formula	system	theory	remark	ground-state intrinsic atomic orbital (IAO) charge on the nitrogen atom [e]
atomistic model 2 of the all-amorphous SiO₂-on-InGaZnO₄ stack	added N atom (bonded to 1 N at 1.09 Å; 4.9 Å into the amorphous InGaZnO4 from the interface) at an O vacancy with 2 N in place of 2 O beside it (charge +6; 4.0 Å into the amorphous InGaZnO4 from the interface) in a stack	HSE06 hybrid DFT	one small model of the interface; includes a wider rearrangement of the stack; an unsure alignment; atoms move off their sites; the defect has rebonded away from its first site	0.04
Si₃N₄ on polar-face GaN	N atom (bonded to 2 Si at 1.80 Å and 1 Ga at 1.96 Å; 0.0 Å from the defect's centre; 1.1 Å into the amorphous Si3N4 from the interface at the Ga face (0001) of GaN) at an N dangling bond (backed by two Si and one Ga) (charge 0; spin moment 1 μB; 1.1 Å into the amorphous Si3N4 from the interface at the Ga face (0001) of GaN) in a stack	HSE06 hybrid DFT	one small model of the interface	-0.76
SiO₂ on the polar planes of SiC (4H polytype)	added N atom (bonded to 3 C at 1.53 to 1.54 Å; 1.2 Å into the 4H-SiC from the interface at the Si face (0001) of 4H-SiC) at a Si dangling bond (backed by three C) with N in place of the Si (charge +1; spin moment 1 μB; 1.2 Å into the 4H-SiC from the interface at the Si face (0001) of 4H-SiC) in a stack	HSE06 hybrid DFT	one small model of the interface	0.00
Si₄O₅N₂ layer on the (001) surface of silicon	N atom (bonded to 2 Si at 1.61 Å with an angle of 157°; 3.7 Å from the defect's centre; 1.7 Å into the amorphous Si4O5N2 from the interface) at an N vacancy (charge -1; 1.6 Å into the amorphous Si4O5N2 from the interface) in a stack	HSE06 hybrid DFT	one small model of the interface	-1.25
SiO₂ on polar-face Al₀.₂₅Ga₀.₇₅N	N atom (bonded to 1 Al at 1.80 Å and 3 Ga at 1.90 to 1.96 Å; 1.9 Å from the defect's centre; 1.6 Å into the Al0.25Ga0.75N from the interface at the metal face (0001) of Al0.25Ga0.75N) at a Ga dangling bond (backed by three N) (charge +1; 0.7 Å into the Al0.25Ga0.75N from the interface at the metal face (0001) of Al0.25Ga0.75N) in a stack	HSE06 hybrid DFT	one small model of the interface	-0.96
amorphous In₂O₃ capped with amorphous HfO₂	added N atom (bonded to 2 O at 1.28 to 1.38 Å and 1 Hf at 2.33 Å; 0.3 Å into the amorphous In2O3 from the interface) at an O vacancy with added N (charge +4; spin moment 1 μB; 0.3 Å into the amorphous In2O3 from the interface) in a stack	HSE06 hybrid DFT	one small model of the interface; includes a wider rearrangement of the stack; atoms move off their sites	0.08